Simulation summary

HSE run on ordered Hf0.5Zr0.5O2 [Pc, #7], strontium–silicon defect pair (Sr_{Hf}–Si_{Hf}), compositionally ordered alloy (remark: the host may rearrange around Si_Hf–Sr_Hf(0)) finished: M_tot (q = 0) = 0 μB
r2SCAN with HSE06 band edges run on scheelite-type YVO4, substitutional molybdenum impurity at the vanadium site finished: emission FWHM at 300 K for hole capture in charge state 0 = 0.60 eV
r2SCAN with HSE06 band edges run on TbBi2O4Br [P4/mmm, #123], antisite bromine on the oxygen sublattice (remark: 4f levels left out) finished: donor level (+/0) above Ev = 2.27 eV, donor level (+/0) below Ec = 0.01 eV
r2SCAN+rVV10 with HSE06 band edges run on SrCaTeSe [R3m], Ca vacancy finished: zero-phonon transition energy for electron capture by the q = -1 defect = 1.61 eV, dFC (electron capture, initial charge state -1) = 0.37 eV, average phonon energy for electron capture in charge state -1 = 18 meV, lower limit on the Huang–Rhys factor for electron capture by a center of charge -1 = 20.2, classical barrier for electron capture by multiphonon emission at a center of charge -1 = 1.03 eV, peak emission energy Eem for electron capture at charge -1 (if radiative) = 1.24 eV
r2SCAN with HSE06 band edges run on kiddcreekite Cu6SnWS8, substitutional magnesium impurity at the copper site, in the growth environment that most promotes this defect (remark: further charges may be stable) finished: formation energy in the +1 charge state with the Fermi level at the valence band maximum = 0.21 eV, formation energy in the 0 charge state with the Fermi level at the valence band maximum = 1.28 eV
r2SCAN with HSE06 band edges run on ferroelectric orthorhombic ZrO2, substitutional silver impurity at the zirconium site, in the growth environment that most promotes this defect finished: defect formation energy E^f for a mid-gap Fermi level = 1.74 eV
r²SCAN run on ZrRh3B [Pm-3m, #221], (111) face, ZrRh3 termination above B and, on the other side, B termination above ZrRh3 finished: γ_avg = 2.28 J/m^2, average of the principal surface stresses (mean of both faces, tension positive) = 2.5 N/m
HSE run on BAs [F-43m, #216], diffusion of the Sn_{B}-V_{B} complex, zinc-blende, -2 charge state (remark: The r2SCAN search in 216 sites also met a path whose top is at only about 3.6 eV) finished: ΔEm for 3D migration = 4.05 eV, highest TS energy among impurity hops = 1.49 eV
r²SCAN run on K2NiF4-type Ca2SiO4 [I4/mmm, #139], (110) face, a half-occupied layer of O termination above Ca2SiO2, from the bulk band edges finished: electron affinity = 1.37 eV
r²SCAN run on CoZn13 [C2/m, #12], (001) face, Zn termination above 2 Zn finished: WF = 4.15 eV
r2SCAN+rVV10 run on TlHgF6 [P-1, #2] finished: atomic volume = 15.0 Å3/atom
r²SCAN run on Ba2GaSn3 [Cm, #8], (100) face, a half-occupied layer of Ba termination above Ba and Ga finished: WF = 2.20 eV
r²SCAN run on Sr2CaMg [P4mm, #99], (101) face, Mg termination above Sr finished: WF = 2.99 eV
r2SCAN+rVV10 run on cubic SnTe, neutral tellurium vacancy, Te-rich finished: formation enthalpy = 2.08 eV
HSE run on Ba3MgSb2O9 [P63/mmc], (10-12) surface, ending in 2 O over half a plane of Ba4O2, O, Sb and BaO, from the bulk band edges finished: ionization energy = 6.61 eV
r²SCAN run on KPO2F2 [Pnma], (210) surface, ending in F over OF finished: energy of occupied surface states above the valence band maximum = 0.18 eV, direction-averaged surface stress (tensile positive) = 0.2 N/m
HSE run on baddeleyite-type HfO2, magnesium–indium defect pair (Mg_{Hf}–In_{Hf}) finished: M_tot (q = -1) = 0 μB, M_tot (q = -3) = 0 μB
r2SCAN+rVV10 run on Hf0.886Zr0.114S2 [P-3m1], random alloy finished: E_f = -1.80 eV per atom
r²SCAN run on Cu3Sn [Cmcm, #63], (010) face, Sn termination above Cu, 2 Cu, 2 Cu, Cu, Sn, Sn and Cu and, on the other side, Sn termination above Cu, 2 Cu, 2 Cu and Cu finished: γ_avg = 0.91 J/m^2, average of the principal surface stresses (mean of both faces, tension positive) = 2.7 N/m
PBE0 run on rutile SnO2 [P42/mnm], Ta on Sn's site next to interstitial H finished: complex binding energy for (Ta_{Sn}–H_{i})^{2+} from Ta_{Sn}^{+} + H_{i}^{+} (positive if bound) = -0.32 eV
r²SCAN run on Sc6IrTe2 [P-62m], neutral Ir vacancy, Ir-rich finished: formation enthalpy = 3.12 eV
HSE run on In3CrF6 [R-3], (01-12) surface, ending in In over F, from the bulk band edges finished: electron affinity = 2.84 eV
r2SCAN+rVV10 run on Tl2AgSrBr5 [Cmc2_1, #36] finished: E_f = -1.31 eV per atom
r²SCAN run on AlxMn1−xB2 (x = 0.25) [P6/mmm, #191], substitutionally disordered alloy finished: E_f = -0.23 eV per atom
r2SCAN+U+rVV10 run on CrBr2Cl [C2/m, #12] finished: calculated single-layer band gap = 2.36 eV
r²SCAN run on diamond-cubic Ge, lithium–boron defect pair (Li_{i}–B_{Ge}) finished: complex binding energy for (B_{Ge}–Li_{i})^{0} from B_{Ge}^{-} + Li_{i}^{+} (positive if bound) = 0.30 eV
r²SCAN run on FeCr2S4 [C2/m, #12], (40-1) face, S termination above Cr finished: direction-averaged surface stress (tensile positive) = 1.5 N/m
r²SCAN run on CuHg2AlS4 [I-4, #82], (110) face, a half-occupied layer of CuHg termination above S finished: energy of occupied surface states above the valence band maximum = 0.23 eV, direction-averaged surface stress (tensile positive) = 0.1 N/m
r²SCAN run on EuNiGe2 [Cmcm, #63], (001) face, EuNiGe2 termination above EuNiGe2 finished: direction-averaged surface stress (tensile positive) = 2.2 N/m
r²SCAN run on DyPdZn [P-62m, #189], (0001) face, Pd2Zn3 termination above Dy3Pd finished: WF = 4.06 eV
r2SCAN+rVV10 run on ScSe5 [Cmcm, #63], (001) face, Se termination above Se and ScSe finished: direction-averaged surface stress (tensile positive) = -2.5 N/m
r2SCAN with HSE06 band edges run on KBOF2 [P2_1/c, #14], substitutional praseodymium impurity at the potassium site, reduced coordinates (0.35, 0.72, 0.85), position 4e (remark: further charges may be stable) finished: E_ZPL (hole capture, initial charge +1) = 5.37 eV, structural relaxation energy after a defect of charge +1 captures a hole = 1.36 eV, average phonon energy for hole capture in charge state +1 = 72 meV, lower-bound estimate of the Huang–Rhys parameter S for hole trapping in charge state +1 = 19.0, classical activation energy for non-radiative capture of a hole by the defect with charge +1 = 2.94 eV, Eem (radiative h⁺ capture, initial charge +1) = 4.01 eV